Calculations on the reaction CH3* → CH2* + H* on Mo(111) with r2SCAN+rVV10//rev-vdW-DF2 (remark: the same calculation in rev-vdW-DF2 missed its lab check) yield an activation barrier from the adsorbed reactant of 0.77 eV.

Calculations on CH$_{3}$N* dissociation to CH$_{3}$* + N* at the (0001) surface of ruthenium with RPBE//rev-vdW-DF2 yield an activation barrier from the adsorbed reactant of 1.52 eV.

With rev-vdW-DF2, we obtain for RhHCl2(ads) → RhCl2(ads) + H(ads) on the Rh(111) surface (remark: this method missed its lab check) an activation barrier from the adsorbed reactant of 0.01 eV.

With optB88-vdW//rev-vdW-DF2, we obtain for the splitting of surface-bound CH$_{3}$C(CH$_{2}$)CH$_{3}$ into surface-bound CH$_{3}$C(CH)CH$_{3}$ and one hydrogen adatom on the (001) face of beta-Mo$_{2}$N terminated by molybdenum and nitrogen (remark: the same calculation in rev-vdW-DF2 missed its lab check) an activation barrier from the adsorbed reactant of 0.63 eV and an energy of the transition state relative to the gas-phase reactant of -0.81 eV.

Calculations on the conversion of Al(CH$_{3}$CH(CH$_{2}$)CH$_{3}$)(acac)* to Al(acac)* plus CH$_{3}$CH(CH$_{2}$)CH$_{3}$* on a RhAl(110) slab with a mixed Al/Rh top layer (acac: acetylacetonate) with rev-vdW-DF2 (remark: this method missed its lab check) yield an activation barrier from the adsorbed reactant of 0.97 eV.

With rev-vdW-DF2, we obtain for dissociation of adsorbed SiCl$_{2}$F into SiCl$_{2}$* and F* on Si-terminated NiSi$_{2}$(111) (remark: this method missed its lab check) an activation barrier from the adsorbed reactant of 1.06 eV.

Calculations on W(C$_{2}$H$_{4}$)Br* dissociation to W(C$_{2}$H$_{4}$)* + Br* at the (110) surface of tungsten with r2SCAN+rVV10//rev-vdW-DF2 (remark: the same calculation in rev-vdW-DF2 missed its lab check) yield an activation barrier from the adsorbed reactant of 0.53 eV.

With rev-vdW-DF2, we obtain for the reaction SiH2Cl* → SiH2* + Cl* on Si-terminated CoSi2(111) (remark: this method missed its lab check) an activation barrier from the adsorbed reactant of 0.23 eV.

Calculations on the reaction Ir(acac)(CO)2* → Ir(CH3C(O)CC(CH3)O)(CO)2* + H* on Ir(111) (acac: acetylacetonate) with RPBE//rev-vdW-DF2 yield an activation barrier from the adsorbed reactant of 1.53 eV and an energy of the transition state relative to the gas-phase reactant of 0.57 eV.

Calculations on the reaction cyclo[C(CH)CHCHCHCH]* → CHCHCHCHCCH* on Si-terminated PtSi(011) (axes b < a < c) with r2SCAN+rVV10//rev-vdW-DF2 (remark: the same calculation in rev-vdW-DF2 missed its lab check) yield an activation barrier from the adsorbed reactant of 1.80 eV.

Calculations on the reaction Ti(N(CH3)2)3(NH2)(Cp)* → Ti(N(CH3)2)3Cp(NH)* + H* on N/Ti-terminated TiN(100) with optB88-vdW//rev-vdW-DF2 (remark: the same calculation in rev-vdW-DF2 missed its lab check) yield an activation barrier from the adsorbed reactant of 1.13 eV.

With RPBE//rev-vdW-DF2, we obtain for the reaction CH2CC* → CHCC* + H* on Al/Ni-terminated NiAl(110) an activation barrier from the adsorbed reactant of 1.37 eV.

With r2SCAN+rVV10//rev-vdW-DF2, we obtain for dissociation of adsorbed HCO into CO* and H* on Al-terminated Al$_{3}$Ti(110) (remark: the same calculation in rev-vdW-DF2 missed its lab check) an activation barrier from the adsorbed reactant of 0.64 eV.

With rev-vdW-DF2, we obtain for surface decomposition of SiClF$_{3}$* to SiClF$_{2}$* + F* on the Si termination of tetragonal-phase WSi$_{2}$(112) (remark: this method missed its lab check) an activation barrier from the adsorbed reactant of 0.74 eV and an energy of the transition state relative to the gas-phase reactant of 0.46 eV.

Calculations on SiFI2(ads) → SiI2(ads) + F(ads) on Si-terminated tetragonal MoSi2(112) with rev-vdW-DF2 (remark: this method missed its lab check; only an estimate, as no saddle converged) yield an activation barrier from the adsorbed reactant of 0.48 eV.

With rev-vdW-DF2, we obtain for the reaction Ti(C6H6)* → Ti(cyclo[CCHCHCHCHCH])* + H* on Si-terminated C49-TiSi2(021) (axes a < c < b) (remark: this method missed its lab check) an activation barrier from the adsorbed reactant of 2.00 eV.

With RPBE//rev-vdW-DF2, we obtain for dissociation of adsorbed CH$_{3}$NCCH$_{2}$ into CH$_{3}$NCCH* and H* on Al-terminated RuAl(100) an activation barrier from the adsorbed reactant of 1.66 eV and an energy of the transition state relative to the gas-phase reactant of 0.05 eV.

Calculations on dissociation of adsorbed SiBr$_{2}$I into SiBrI* and Br* on Si-terminated Mo$_{3}$Si(110) with rev-vdW-DF2 (remark: this method missed its lab check) yield an activation barrier from the adsorbed reactant of 0.26 eV.

With optB88-vdW//rev-vdW-DF2, we obtain for the reaction SiCl* → Cl* + Si* on Ni(111) (remark: the same calculation in rev-vdW-DF2 missed its lab check) an activation barrier from the adsorbed reactant of 0.64 eV.

With RPBE//rev-vdW-DF2, we obtain for the reaction Si3H8* → SiH3SiHSiH3* + H* on Ni/Si-terminated NiSi(010) (axes b < a < c) (remark: an adsorbate has partly split; further bonds break past the saddle) an activation barrier from the adsorbed reactant of 0.16 eV.